Simulation summary

Formula; Space group; Theory; Remark; Formation energy per atom [eV per atom]
Pt₂GeSi; Pmc2₁, #26; GGA-PBE; doubtful: it includes the strain energy of another functional's geometry; -0.48